[r2SCAN+rVV10] octafluorocyclobutane adsorbed on β-Si3N4(0001) with 6.0 NH2 and 6.0 NH per nm², not dissociated, surface concentration 0.67E14 cm-2 (remark: not checked against measurements): adsorption energy (negative if bound) = -0.39 eV
[optB88-vdW//r2SCAN+rVV10] a-SiO2 slab with 4.1 surface OH per nm², reaction Ru(tmm)(CO)3 → Ru(tmm)(CO)2* + CO (Ru(tmm)(CO)3 = tricarbonyl(trimethylenemethane)ruthenium) at a full inhibitor layer of 2,2,6,6-tetramethyl-3,5-heptanedione (enol) (bound by Hthd + OH* → C11H19O2* + H2O; 1.4 per nm²), less one molecule per cell,, surface cell area 1.45 nm² (remark: not checked against measurements; one patch of a glass that a learned potential made; the slab has a lower form): ΔE_r for forming the adsorbed products from the non-interacting reactants = 0.23 eV, ΔE_rxn (separated reactants → separated products) = 0.60 eV